DFT results

| Formula | Theory | Remark | 0 K bond dissociation energy [eV] |
|---|---|---|---|
| the gas-phase dissociation MoCpMe → MoCp + CH3 | PBE0-D3(BJ)//ωB97X-D3(BJ) | not checked against measurements | 2.98 |